First-principles data

Compound	Theory	log10 of the current density in the dark [A/cm²]
Ca in a 200 nm thick Ga21In15N36 layer doped to 4 × 10¹⁶ cm⁻³	drift-diffusion with HSE06 levels and capture coefficients	-25.6